Simulation summary

TbSeI [Pmmn]; r2SCAN+rVV10 shifted to the HSE06 gap; refractive index at long wavelengths 2.29; electronic permittivity 5.25; refractive index at 589 nm 2.44; birefringence at long wavelengths 0.105; birefringence at 589 nm 0.155; Abbe number 11
hexagonal Sr6CrN5 [P6_3/mcm]; r2SCAN shifted to the HSE06 gap; refractive index at long wavelengths 2.40; electronic permittivity 5.75; refractive index at 589 nm 2.97; birefringence at long wavelengths 0.165; birefringence at 589 nm 1.787; onset of direct absorption at 1 per μm 1.49 eV
rhombohedral CdAlSbTe [R3m]; r2SCAN+rVV10 shifted to the HSE06 gap; refractive index at long wavelengths 2.95; electronic permittivity 8.73; refractive index at 589 nm 3.48; birefringence at long wavelengths 0.052; birefringence at 589 nm 0.073; onset of direct absorption at 1 per μm 1.87 eV
triclinic Na6PdF12 [P-1]; r2SCAN shifted to the HSE06 gap; refractive index at long wavelengths 1.70; electronic permittivity 2.88; refractive index at 589 nm 2.31; birefringence at long wavelengths 0.512; birefringence at 589 nm 1.786; onset of direct absorption at 1 per μm 2.17 eV